1. Co2 In1 Na1 S4 (P-3m1, No. 164): r2SCAN magnetisation with spins free to turn 0.00 T, net moment per magnetic atom with spins free to turn 0.00 μB
2. Mn1 N2 Ti1 (P3m1, No. 156): r2SCAN magnetisation with spins free to turn 0.00 T, lead of the lowest order, collinear or not, over parallel spins 527 meV per magnetic atom
3. In1 Mn1 Na1 S3 (R3m, No. 160): r2SCAN magnetisation with spins free to turn 0.00 T, net moment per magnetic atom with spins free to turn 0.00 μB
4. KY2FeS5 (P3m1): r2SCAN magnetisation with spins free to turn 0.00 T, net moment per magnetic atom with spins free to turn 0.00 μB
5. Ir1 Mn2 (Pnma, No. 62): r2SCAN magnetisation with spins free to turn 0.00 T, lead of the lowest order, collinear or not, over parallel spins 369 meV per magnetic atom
6. FeGaO3 (Cm): r2SCAN magnetisation with spins free to turn 0.00 T, lead of the lowest order, collinear or not, over parallel spins 260 meV per magnetic atom